Computed values

| formula | space group | system | method | remark | result |
|---|---|---|---|---|---|
| NiAs-type MgTe | P63/mmc, hexagonal | under uniaxial strain of +1% in the [11-20] direction | r²SCAN | - | average electron effective mass 0.29 m₀ |
| MnFe5CoGe | P2/m, monoclinic | P2/m ordering, 29% unlike pairs | r²SCAN | - | net magnetic moment μ 2.19 Bohr magnetons per atom |
| BaCo2GaAs | Cmme, orthorhombic | spin polarization neglected | GGA-PBEsol | - | a-axis lattice constant 5.653 Å; unit-cell edge length b 12.05 Å; c lattice constant 11.22 Å; crystallographic density Dx 6.953 g/cm^3; average nearest-neighbour interatomic distance 2.503 Å |
| TaNb2Mo3 | I4/mmm, tetragonal | I4/mmm ordering, 67% unlike pairs | HSE | doubtful: it includes the strain energy of another functional's geometry | ΔE vs. P4/mmm order 0.704 meV atom⁻¹ |